Calculated properties

Compound, Space group, System, Theory, Result
CuCaO2, "P4/mmm, #123", +1% biaxial strain in the (100) plane, PET-OMAD-S (machine-learned potential), E_strain 1.549 meV atom⁻¹; average in-plane stress (tensile positive) 2.086 GPa
MoCrTa4Ti4, "P-1, #2", -, HSE06, calculated energy gap 0.0 eV
Zn2MgTe3, "P-4m2, #115", -, BEEF-vdW, calculated energy gap 1.3 eV
TiZr4, I4/m, -, TM, electronic DOS in a window of about ±0.2 eV centered on the Fermi energy 1.484 states/eV per atom
In2Sc2YN5, "Cm, #8", +1.5% biaxial strain in the (001) plane, HSE06, calculated energy gap 2.3 eV
Mg2SiGeSb4, "I-4, #82", -, HSE06, formation energy -0.1 eV atom⁻¹
MgZn2O3, P3m1, -, r2SCAN, lattice parameter a 3.227 Å; cell length c 7.875 Å; density ρ 4.747 g cm⁻³; average distance from each atom to its closest neighbor 1.969 Å
HgSbAs, "P3m1, #156", -, r2SCAN, mean atomic volume 27 Å3/atom
Mo2W7, P-3m1, -, LDA, electronic DOS in a window of about ±0.2 eV centered on the Fermi energy 0.516 states/eV per atom
OsYNaH6, "F-43m, #216", -, PBEsol, lowest zone-center optical phonon frequency (negative if imaginary) 158.5 cm-1; average high-frequency dielectric constant 5.410; mean long-wavelength refractive index 2.326; birefringence (ne − no) 0.000
Bi2AlIn, "P-4m2, #115", on the lattice of InAlSb2, r2SCAN, average distance from each atom to its closest neighbor 2.738 Å; mean bond length between the Bi site and its 4 nearest neighbours 2.756 Å
Al3AgY4, "Pmmm, #47", on the lattice of Sc4AgAl3, r2SCAN, calculated energy gap 0.0 eV